Calculated properties

Crystal & Space group & Case & Method & Remark & Result \\
\hline
Ti3AlC2 & P6_3/mmc, no. 194 & +4.5% [1-100]/[0001] shear strain & HSE03 & - & N(E) within ~0.4 eV of EF 0.246 states/eV per atom; strain energy 10.67 meV/atom; τ 5.948 GPa \\
Li2CaPbCl6 & R3, no. 146 & - & WC & doubtful & harmonic mean of the directional hole effective masses 2.548 mₑ \\
ZrCrPt6 & P4/mmm & - & PBEsol & - & formation energy from the elements -0.62 eV atom⁻¹ \\
CaFeOTe & P2_1/m, no. 11 & under biaxial strain of +2% in the (001) plane, other dimensions fixed & HSE06 & - & magnetization M 0.00 μB/atom \\
HfTi3Si4 & Pmmm & -1% uniaxial strain along [100] & r2SCAN & - & a-axis lattice constant 3.659 angstrom; b-axis length 4.321 angstrom; lattice parameter c 7.658 angstrom; ρ 5.957 g/cm^3; mean nearest-neighbour (NN) spacing 2.630 angstrom; minimum distance from Si to its nearest neighbors 2.601 angstrom \\
ZrWGe & P4/nmm, no. 129 & - & PET-OMat-S (machine-learned potential) & - & average volume per atom 18.0 Å^3/atom \\
Cs2ZnCl3F2 & Amm2, no. 38 & +1% axial strain along [010] at fixed cross-section & PBEsol & - & N(E) within ~0.2 eV of EF 0.922 states/eV per atom; strain energy 0.057 meV/atom; uniaxial tensile stress (negative in compression) 0.169 GPa \\
Sc6Ru3Ir2 & Immm, no. 71 & - & LDA & doubtful: it includes the strain energy of another functional's geometry & formation energy from the elements -0.66 eV atom⁻¹ \\
AlS & P6_3/mmc, no. 194 & - & LDA & - & average volume per atom 20.8 Å^3/atom \\
CaCo7O12 & Im-3, no. 204 & - & PBEsol & not the ground state & magnetization M 0.35 μB/atom \\
CaW2O6 & P-31m, no. 162 & - & WC & doubtful: it includes the strain energy of another functional's geometry & formation energy from the elements -2.30 eV atom⁻¹ \\
Ag2CuF4 & Cmce, no. 64 & +1% isotropic strain within the (001) plane & r2SCAN & doubtful & b-axis length 7.789 angstrom; lattice parameter c 5.968 angstrom; longest Ag–neighbour distance in the first coordination sphere 2.512 angstrom; perpendicular strain ε⊥ along the (001) normal -1.585 % \\
PdCo2PtGe2 & Amm2, no. 38 & pressurized to 4.5 GPa & r2SCAN & - & average volume per atom 13.5 Å^3/atom \\
Cs3KRb2Te6 & Imm2, no. 44 & - & LDA & doubtful: it includes the strain energy of another functional's geometry & formation energy from the elements -0.80 eV atom⁻¹ \\
CdCN2 & R-3m, no. 166 & - & HSE06 & - & calculated electronic band gap 3.65 eV \\
Ruddlesden–Popper Sr3Ti2O7 & I4/mmm & -1.5% biaxial strain in the (110) plane & r2SCAN & - & harmonic mean of the directional hole effective masses 1.399 mₑ; strain energy 6.331 meV/atom; mean in-plane stress (negative in compression) -5.117 GPa \\